Computed values

In at the coincidence interface of Cu(111) with Al-terminated α-Al2O3(0001), most stable site, one solute atom per 0.72 nm², matched at 13:4 surface cells, rotated by 13.9°, Al2O3 strained by -4.2% and -4.2%
functional: r²SCAN
remark: an idealized interface, with no sites tried inside the Al2O3
r_min(In–Cu) measured from the solute: 2.63 angstrom
r_min(In–O) measured from the solute: 3.30 angstrom
r_min(In–Al) measured from the solute: 3.45 angstrom
Bader charge of the In solute: 0.52 e
atomic volume of the In solute (Voronoi): 15.9 Å^3